DFT results

With PBEsol, we obtain for BaCa2ZnSi2O8 (P-3m1) (remark: doubtful) a harmonic average of the effective mass of holes over crystal directions of 1.958 m₀.
Calculations on Pb2Hg3S4Se (Imm2) with r2SCAN yield a harmonic average of the effective mass of holes over crystal directions of 0.560 m₀.
With PBEsol, we obtain for KB2BiO6 (R-3) (remark: doubtful) a harmonic average of the effective mass of holes over crystal directions of 5.269 m₀.
Calculations on Cs4CdZnGe2 (C2/m) ((001) plane strained biaxially by +3%, remaining dimensions unchanged) with r2SCAN yield a harmonic average of the effective mass of holes over crystal directions of 0.791 m₀, a strain energy Es of 6.414 meV/atom and an average in-plane normal stress (+ tensile, − compressive) of 0.834 GPa.
With AM05, we obtain for BaPb2Te3 (P-3m1) (+0.5% isotropic strain within the (0001) plane) a harmonic average of the effective mass of holes over crystal directions of 0.291 m₀, a strain energy Es of 0.238 meV/atom and an average in-plane normal stress (+ tensile, − compressive) of 0.241 GPa.
Calculations on SrGeBr6 (R-3m) with r2SCAN (remark: doubtful) yield a harmonic average of the effective mass of holes over crystal directions of 2.335 m₀.
Calculations on Sr2OTe (P4/nmm) (external pressure of 4 GPa) with r2SCAN yield a harmonic average of the effective mass of holes over crystal directions of 0.664 m₀ and a median optical excitation energy of 6.194 eV.
Calculations on Sc3GaAl4N8 (Cm) (-1% isotropic strain within the (010) plane) with r2SCAN (remark: doubtful) yield a harmonic average of the effective mass of holes over crystal directions of 4.085 m₀.
Calculations on C12H14Cl4N4O2Pt (P-1) (at 6 GPa) with HSE06+D3(BJ) (remark: doubtful) yield a harmonic average of the effective mass of holes over crystal directions of 4.325 m₀.
With optB88-vdW, we obtain for C12H12S4 (P21/c) (external pressure of 8 GPa) a harmonic average of the effective mass of holes over crystal directions of 0.569 m₀.
With r2SCAN, we obtain for RbHg2ScTe4 (I222) a harmonic average of the effective mass of holes over crystal directions of 1.636 m₀.
Calculations on W4S3Se5 (Pm) ((001) plane strained biaxially by +1.6%, remaining dimensions unchanged) with GFN1-xTB (tight binding) (remark: doubtful: it relaxed to a cell whose proportions differ from the given one's by over 8%) yield a harmonic average of the effective mass of holes over crystal directions of 0.674 m₀, a strain energy Es of 6.092 meV/atom and an average in-plane normal stress (+ tensile, − compressive) of 3.280 GPa.
Calculations on Hf2GeSiO8 (I-4) with MS2 (remark: doubtful) yield a harmonic average of the effective mass of holes over crystal directions of 1.453 m₀.
With rev-vdW-DF2, we obtain for Ge2ZrF8 (C2/m) (uniaxial strain ∥ [010]: +1%, transverse dimensions constant) a harmonic average of the effective mass of holes over crystal directions of 1.532 m₀, a strain energy Es of 0.431 meV/atom and a uniaxial stress σ (positive in tension) of 1.104 GPa.
With r2SCAN+D3(BJ), we obtain for CH3GeNO (Pnma) a harmonic average of the effective mass of holes over crystal directions of 2.605 m₀.
Calculations on Sr3Ga2As4 (C2/c) (+0.8% isotropic strain within the (100) plane) with r2SCAN yield a harmonic average of the effective mass of holes over crystal directions of 0.268 m₀, a strain energy Es of 0.939 meV/atom and an average in-plane normal stress (+ tensile, − compressive) of 0.759 GPa.
Calculations on magnesium titanate (P4mm) (in the MgHfO3 lattice) with r2SCAN (remark: doubtful) yield a harmonic average of the effective mass of holes over crystal directions of 1.749 m₀.
Calculations on Hf2Ni2AlAs (I-42d) (+1% uniaxial strain along [001]) with r2SCAN (remark: doubtful) yield a harmonic average of the effective mass of holes over crystal directions of 0.640 m₀.
With PBEsol, we obtain for Cd3Zn4Te7 (Cm) a harmonic average of the effective mass of holes over crystal directions of 0.175 m₀, a Voigt–Reuss–Hill shear modulus of 19.05 GPa, an E_VRH of 50.22 GPa, a VRH Poisson's ratio of 0.318 and a polycrystalline longitudinal elastic wave velocity vl of 3.505 km/s.
Calculations on SrCd4O5 (C2/m) with PBEsol (remark: doubtful: the gap is so narrow that the bands may be inverted) yield a harmonic average of the effective mass of holes over crystal directions of 0.784 m₀.
Calculations on C16H22O8 (P-1) (external pressure of 2 GPa) with r2SCAN yield a harmonic average of the effective mass of holes over crystal directions of 2.177 m₀.
With GLLB-SC, we obtain for CdZn5Se4Te2 (P31m) ((0001) plane strained biaxially by +1.6%, remaining dimensions unchanged) a harmonic average of the effective mass of holes over crystal directions of 0.276 m₀.
With LAK, we obtain for Ruddlesden-Popper strontium orthostannate (I4/mmm) (external pressure of 1.5 GPa) a harmonic average of the effective mass of holes over crystal directions of 1.406 m₀.
With WC, we obtain for Pb2ZrSnO6 (Pmm2) (+2% biaxial strain in the (001) plane, other dimensions held) (remark: doubtful) a harmonic average of the effective mass of holes over crystal directions of 1.750 m₀.
Calculations on GeSi2O6 (C222) (-0.8% isotropic strain within the (001) plane) with mBJ (remark: doubtful) yield a harmonic average of the effective mass of holes over crystal directions of 3.528 m₀.
With mBJ, we obtain for NaCa2BiO5 (Immm) (remark: doubtful) a harmonic average of the effective mass of holes over crystal directions of 2.748 m₀.
Calculations on C2H8NO2P (P21/c) with r2SCAN+D3(BJ) yield a harmonic average of the effective mass of holes over crystal directions of 2.004 m₀.
With PBEsol, we obtain for calcium orthotellurate (R-3) a harmonic average of the effective mass of holes over crystal directions of 2.244 m₀, a Voigt–Reuss–Hill shear modulus of 60.87 GPa, an E_VRH of 154.7 GPa, a single-crystal elastic constant C11 of 216.7 GPa and a single-crystal elastic constant C12 of 87.62 GPa.
With PBEsol, we obtain for Mg2ZnBN3 (P63/mmc) (-1.5% isotropic strain within the (0001) plane) a harmonic average of the effective mass of holes over crystal directions of 0.436 m₀, a strain energy Es of 4.671 meV/atom and an average in-plane normal stress (+ tensile, − compressive) of -4.125 GPa.
With mBEEF, we obtain for In3Al2Sb4As (Imm2) a harmonic average of the effective mass of holes over crystal directions of 0.090 m₀.
Calculations on Tl2PdF3Br (Amm2) with vdW-DF-cx (remark: doubtful) yield a harmonic average of the effective mass of holes over crystal directions of 2.252 m₀.
With mTASK, we obtain for strontium stannate (Imma) (uniaxial strain ε = +2.4% along [010]) (remark: doubtful) a harmonic average of the effective mass of holes over crystal directions of 1.643 m₀.